First-principles data

When orthorhombic calcium hafnate in Pnma is calculated with r2SCAN, the phonon free energy F_ph(50 K) is 60 meV/atom, the phonon free energy F_ph(100 K) is 58 meV/atom, the phonon free energy F_ph(200 K) is 48 meV/atom, the phonon free energy F_ph(298 K) is 30 meV/atom, the phonon free energy F_ph(600 K) is -62 meV/atom and the phonon free energy F_ph(1000 K) is -241 meV/atom.

When Mn₃ZnC in Pm3̄m is calculated with r2SCAN, the phonon free energy F_ph(50 K) is 50 meV/atom, the phonon free energy F_ph(100 K) is 47 meV/atom, the phonon free energy F_ph(200 K) is 34 meV/atom, the phonon free energy F_ph(298 K) is 11 meV/atom, the phonon free energy F_ph(600 K) is -99 meV/atom and the phonon free energy F_ph(1000 K) is -301 meV/atom.

When CaLa₂F₈ in C2/m is calculated with r2SCAN, the phonon free energy F_ph(50 K) is 44 meV/atom, the phonon free energy F_ph(100 K) is 41 meV/atom, the phonon free energy F_ph(200 K) is 28 meV/atom, the phonon free energy F_ph(298 K) is 6 meV/atom, the phonon free energy F_ph(600 K) is -105 meV/atom and the phonon free energy F_ph(1000 K) is -309 meV/atom.

When Ni₂Zn₃Si in Fd3̄m is calculated with r2SCAN, the phonon free energy F_ph(50 K) is 35 meV/atom, the phonon free energy F_ph(100 K) is 32 meV/atom, the phonon free energy F_ph(200 K) is 15 meV/atom, the phonon free energy F_ph(298 K) is -13 meV/atom, the phonon free energy F_ph(600 K) is -140 meV/atom and the phonon free energy F_ph(1000 K) is -366 meV/atom.

When Rh₂Al₉ in P2₁/c is calculated with r2SCAN, the phonon free energy F_ph(50 K) is 43 meV/atom, the phonon free energy F_ph(100 K) is 41 meV/atom, the phonon free energy F_ph(200 K) is 29 meV/atom, the phonon free energy F_ph(298 K) is 7 meV/atom, the phonon free energy F_ph(600 K) is -102 meV/atom and the phonon free energy F_ph(1000 K) is -304 meV/atom.

When CaY₂Te₂Se₂ in P2/m is calculated with r2SCAN+rVV10, the phonon free energy F_ph(50 K) is 23 meV/atom, the phonon free energy F_ph(100 K) is 18 meV/atom, the phonon free energy F_ph(200 K) is -6 meV/atom, the phonon free energy F_ph(298 K) is -41 meV/atom, the phonon free energy F_ph(600 K) is -194 meV/atom and the phonon free energy F_ph(1000 K) is -456 meV/atom.

When Gd2TiO5 in Pnma is calculated with r2SCAN, the phonon free energy F_ph(50 K) is 63 meV/atom, the phonon free energy F_ph(100 K) is 61 meV/atom, the phonon free energy F_ph(200 K) is 51 meV/atom, the phonon free energy F_ph(298 K) is 34 meV/atom, the phonon free energy F_ph(600 K) is -57 meV/atom and the phonon free energy F_ph(1000 K) is -232 meV/atom.

We ran r2SCAN+rVV10 on C₄H₄CuN₄O₆ in Pmna and found that its phonon free energy F_ph(50 K) is 162 meV/atom, its phonon free energy F_ph(100 K) is 160 meV/atom, its phonon free energy F_ph(200 K) is 152 meV/atom, its phonon free energy F_ph(298 K) is 139 meV/atom, its phonon free energy F_ph(600 K) is 77 meV/atom and its phonon free energy F_ph(1000 K) is -48 meV/atom.

We ran r2SCAN+U on Sr₃CaMnO₆ in R3̄c and found that its phonon free energy F_ph(50 K) is 56 meV/atom, its phonon free energy F_ph(100 K) is 55 meV/atom, its phonon free energy F_ph(200 K) is 45 meV/atom, its phonon free energy F_ph(298 K) is 27 meV/atom, its phonon free energy F_ph(600 K) is -66 meV/atom and its phonon free energy F_ph(1000 K) is -247 meV/atom.

We ran r2SCAN+rVV10 on Ge₃F₈ in P2₁/c and found that its phonon free energy F_ph(50 K) is 51 meV/atom, its phonon free energy F_ph(100 K) is 49 meV/atom, its phonon free energy F_ph(200 K) is 35 meV/atom, its phonon free energy F_ph(298 K) is 13 meV/atom, its phonon free energy F_ph(600 K) is -93 meV/atom and its phonon free energy F_ph(1000 K) is -292 meV/atom.

When K₂Te₂O₅ (potassium ditellurite) in P2₁/c is calculated with r2SCAN, the phonon free energy F_ph(50 K) is 52 meV/atom, the phonon free energy F_ph(100 K) is 49 meV/atom, the phonon free energy F_ph(200 K) is 33 meV/atom, the phonon free energy F_ph(298 K) is 8 meV/atom, the phonon free energy F_ph(600 K) is -105 meV/atom and the phonon free energy F_ph(1000 K) is -312 meV/atom.

We ran r2SCAN+U on orthorhombic thulium orthochromite and found that its phonon free energy F_ph(50 K) is 69 meV/atom, its phonon free energy F_ph(100 K) is 67 meV/atom, its phonon free energy F_ph(200 K) is 59 meV/atom, its phonon free energy F_ph(298 K) is 44 meV/atom, its phonon free energy F_ph(600 K) is -38 meV/atom and its phonon free energy F_ph(1000 K) is -202 meV/atom.

We ran r2SCAN on Na4TiO4 in P-1 and found that its phonon free energy F_ph(50 K) is 57 meV/atom, its phonon free energy F_ph(100 K) is 55 meV/atom, its phonon free energy F_ph(200 K) is 45 meV/atom, its phonon free energy F_ph(298 K) is 26 meV/atom, its phonon free energy F_ph(600 K) is -70 meV/atom and its phonon free energy F_ph(1000 K) is -254 meV/atom.

When Na₂Cd(SO₄)₂·2H₂O in P2₁/c is calculated with r2SCAN, the phonon free energy F_ph(50 K) is 131 meV/atom, the phonon free energy F_ph(100 K) is 129 meV/atom, the phonon free energy F_ph(200 K) is 119 meV/atom, the phonon free energy F_ph(298 K) is 103 meV/atom, the phonon free energy F_ph(600 K) is 27 meV/atom and the phonon free energy F_ph(1000 K) is -122 meV/atom.

When MgNiGeO₄ in Imma is calculated with r2SCAN+U, the phonon free energy F_ph(50 K) is 75 meV/atom, the phonon free energy F_ph(100 K) is 75 meV/atom, the phonon free energy F_ph(200 K) is 69 meV/atom, the phonon free energy F_ph(298 K) is 57 meV/atom, the phonon free energy F_ph(600 K) is -15 meV/atom and the phonon free energy F_ph(1000 K) is -165 meV/atom.

We ran r2SCAN+U on La₅V₂O₁₂ in C2 and found that its phonon free energy F_ph(50 K) is 58 meV/atom, its phonon free energy F_ph(100 K) is 56 meV/atom, its phonon free energy F_ph(200 K) is 45 meV/atom, its phonon free energy F_ph(298 K) is 27 meV/atom, its phonon free energy F_ph(600 K) is -69 meV/atom and its phonon free energy F_ph(1000 K) is -251 meV/atom.

We ran r2SCAN on KAlH4 in Pnma and found that its phonon free energy F_ph(50 K) is 130 meV/atom, its phonon free energy F_ph(100 K) is 128 meV/atom, its phonon free energy F_ph(200 K) is 117 meV/atom, its phonon free energy F_ph(298 K) is 100 meV/atom, its phonon free energy F_ph(600 K) is 23 meV/atom and its phonon free energy F_ph(1000 K) is -125 meV/atom.

When BaFe(SO₄)₂ in P1̄ is calculated with r2SCAN+U, the phonon free energy F_ph(50 K) is 88 meV/atom, the phonon free energy F_ph(100 K) is 85 meV/atom, the phonon free energy F_ph(200 K) is 75 meV/atom, the phonon free energy F_ph(298 K) is 57 meV/atom, the phonon free energy F_ph(600 K) is -28 meV/atom and the phonon free energy F_ph(1000 K) is -192 meV/atom.

When C₆H₆N₉Na₃O₃ (sodium tricyanomelaminate trihydrate) in P6̄2c is calculated with r2SCAN+rVV10, the phonon free energy F_ph(50 K) is 158 meV/atom, the phonon free energy F_ph(100 K) is 157 meV/atom, the phonon free energy F_ph(200 K) is 149 meV/atom, the phonon free energy F_ph(298 K) is 136 meV/atom, the phonon free energy F_ph(600 K) is 71 meV/atom and the phonon free energy F_ph(1000 K) is -59 meV/atom.

When ZnInGaTe₄ in I4̄ is calculated with r2SCAN+rVV10, the phonon free energy F_ph(50 K) is 21 meV/atom, the phonon free energy F_ph(100 K) is 14 meV/atom, the phonon free energy F_ph(200 K) is -14 meV/atom, the phonon free energy F_ph(298 K) is -53 meV/atom, the phonon free energy F_ph(600 K) is -217 meV/atom and the phonon free energy F_ph(1000 K) is -495 meV/atom.

When Sr(BF₄)₃ in P6₃/m is calculated with r2SCAN, the phonon free energy F_ph(50 K) is 72 meV/atom, the phonon free energy F_ph(100 K) is 68 meV/atom, the phonon free energy F_ph(200 K) is 52 meV/atom, the phonon free energy F_ph(298 K) is 29 meV/atom, the phonon free energy F_ph(600 K) is -75 meV/atom and the phonon free energy F_ph(1000 K) is -267 meV/atom.

We ran r2SCAN on Rb₂ThSi₃O₉ in P6₃/m and found that its phonon free energy F_ph(50 K) is 77 meV/atom, its phonon free energy F_ph(100 K) is 74 meV/atom, its phonon free energy F_ph(200 K) is 61 meV/atom, its phonon free energy F_ph(298 K) is 41 meV/atom, its phonon free energy F_ph(600 K) is -55 meV/atom and its phonon free energy F_ph(1000 K) is -234 meV/atom.

When monoclinic lutetia is calculated with r2SCAN, the phonon free energy F_ph(50 K) is 57 meV/atom, the phonon free energy F_ph(100 K) is 55 meV/atom, the phonon free energy F_ph(200 K) is 43 meV/atom, the phonon free energy F_ph(298 K) is 23 meV/atom, the phonon free energy F_ph(600 K) is -76 meV/atom and the phonon free energy F_ph(1000 K) is -263 meV/atom.

When LaCuMgS3 in P21/m is calculated with r2SCAN, the phonon free energy F_ph(50 K) is 34 meV/atom, the phonon free energy F_ph(100 K) is 31 meV/atom, the phonon free energy F_ph(200 K) is 14 meV/atom, the phonon free energy F_ph(298 K) is -13 meV/atom, the phonon free energy F_ph(600 K) is -139 meV/atom and the phonon free energy F_ph(1000 K) is -365 meV/atom.

When Ba₃Si₆O₁₂N₂ in P3̄ is calculated with r2SCAN, the phonon free energy F_ph(50 K) is 89 meV/atom, the phonon free energy F_ph(100 K) is 87 meV/atom, the phonon free energy F_ph(200 K) is 79 meV/atom, the phonon free energy F_ph(298 K) is 64 meV/atom, the phonon free energy F_ph(600 K) is -14 meV/atom and the phonon free energy F_ph(1000 K) is -168 meV/atom.

We ran r2SCAN on Na₆CeO₅ in I4mm and found that its phonon free energy F_ph(50 K) is 46 meV/atom, its phonon free energy F_ph(100 K) is 44 meV/atom, its phonon free energy F_ph(200 K) is 32 meV/atom, its phonon free energy F_ph(298 K) is 10 meV/atom, its phonon free energy F_ph(600 K) is -97 meV/atom and its phonon free energy F_ph(1000 K) is -297 meV/atom.

We ran r2SCAN on Be₂SnGeP₄ in I4̄ and found that its phonon free energy F_ph(50 K) is 59 meV/atom, its phonon free energy F_ph(100 K) is 58 meV/atom, its phonon free energy F_ph(200 K) is 48 meV/atom, its phonon free energy F_ph(298 K) is 30 meV/atom, its phonon free energy F_ph(600 K) is -62 meV/atom and its phonon free energy F_ph(1000 K) is -240 meV/atom.

We ran r2SCAN on V₂CAs MAX phase and found that its phonon free energy F_ph(50 K) is 60 meV/atom, its phonon free energy F_ph(100 K) is 59 meV/atom, its phonon free energy F_ph(200 K) is 51 meV/atom, its phonon free energy F_ph(298 K) is 34 meV/atom, its phonon free energy F_ph(600 K) is -55 meV/atom and its phonon free energy F_ph(1000 K) is -228 meV/atom.

When Ag₂ZnSiTe₄ in I4̄ is calculated with r2SCAN+rVV10, the phonon free energy F_ph(50 K) is 23 meV/atom, the phonon free energy F_ph(100 K) is 15 meV/atom, the phonon free energy F_ph(200 K) is -13 meV/atom, the phonon free energy F_ph(298 K) is -53 meV/atom, the phonon free energy F_ph(600 K) is -217 meV/atom and the phonon free energy F_ph(1000 K) is -495 meV/atom.

When MgCd2S3 in Imm2 is calculated with r2SCAN, the phonon free energy F_ph(50 K) is 36 meV/atom, the phonon free energy F_ph(100 K) is 32 meV/atom, the phonon free energy F_ph(200 K) is 13 meV/atom, the phonon free energy F_ph(298 K) is -16 meV/atom, the phonon free energy F_ph(600 K) is -146 meV/atom and the phonon free energy F_ph(1000 K) is -378 meV/atom.

When K₃PdH₅ in P4/mbm is calculated with r2SCAN, the phonon free energy F_ph(50 K) is 102 meV/atom, the phonon free energy F_ph(100 K) is 98 meV/atom, the phonon free energy F_ph(200 K) is 84 meV/atom, the phonon free energy F_ph(298 K) is 63 meV/atom, the phonon free energy F_ph(600 K) is -32 meV/atom and the phonon free energy F_ph(1000 K) is -207 meV/atom.

When scheelite-type CaZnF₄ is calculated with r2SCAN, the phonon free energy F_ph(50 K) is 47 meV/atom, the phonon free energy F_ph(100 K) is 45 meV/atom, the phonon free energy F_ph(200 K) is 32 meV/atom, the phonon free energy F_ph(298 K) is 10 meV/atom, the phonon free energy F_ph(600 K) is -98 meV/atom and the phonon free energy F_ph(1000 K) is -299 meV/atom.